crystal; space group; functional; average QTAIM charge of La [e]; average QTAIM charge of Rh [e]; average QTAIM charge of Ir [e]; average QTAIM charge of In [e]
La6RhIrIn2; R-3; r2SCAN; 1.25; -1.73; -1.97; -1.89